formula; system; theory; remark; log10(k_1/s⁻¹), forward step, T = 200 °C; log10(k_1/s⁻¹), forward step, T = 300 °C; log10(k_1/s⁻¹), forward step, T = 400 °C
loss of one H atom from adsorbed CH₃CH(CH₃)OH to the Ru(0001) surface, leaving CH₃CH(CH₂)OH* and H*, at a C₂H₅ precoverage of 4.9 per nm²; 1.02 nm² cell; harmonic transition-state theory on RPBE//rev-vdW-DF2; "the layer has a lower arrangement that the search missed; the search may have missed a lower arrangement of the layer; may be too fast, as any rise to the separated fragments isn't counted; the reactant is unbound in this method, so this means little"; 0.8; 2.8; 4.2
bond scission of adsorbed CH₃CH₂CH₃ that gives CH₃CH₂CH₂* and H* on iridium (100); -; harmonic transition-state theory on RPBE//rev-vdW-DF2; the reactant is unbound in this method, so this means little; 6.7; 7.6; 8.3